Calculated properties

Calculations on AlVF$_{5}$ (Immm) with GGA-PBEsol yield a net moment of 0.43 μB/atom.

With RPA@r2SCAN, we obtain for ScNiLiAl (F-43m) an energy of formation of -0.43 eV/atom.

Calculations on TiZr$_{2}$HfO$_{8}$ (I4/mmm) with TASK yield an onset of strong absorption (10 per μm) of 3.279 eV, a reflectance at 589 nm of 17.26 %, a refractive index at 589 nm of 2.421, an extinction coefficient at 589 nm of 0.000, a refractive index at 193 nm of 2.092 and an extinction coefficient at 193 nm of 0.968.

With PET-OMat-S (machine-learned potential), we obtain for ZrSn$_{2}$Se$_{5}$Te (P3m1) (remark: doubtful: it includes the strain energy of another functional's geometry) an energy of formation of -0.62 eV/atom.

Calculations on C$_{2}$H$_{7}$NS (Cc) (at 1.5 GPa) with HSE06+D3 yield a calculated smallest direct gap of 5.084 eV and a hole mass (harmonic mean over directions) of 1.214 m_e.

Calculations on K$_{4}$Au$_{2}$PBi (Amm2) (-2% uniaxial strain along [100]) with HSE06 yield a mean electron mass of 0.34 m_e.

Calculations on Pt$_{2}$SnZrS$_{8}$ (C2/m) with GGA-PBEsol yield an energy of formation of -0.65 eV/atom.

Calculations on Zn$_{2}$Ni$_{4}$RuCoC$_{2}$ (I4/mmm) with GGA-PBEsol yield a bulk modulus of 234 GPa.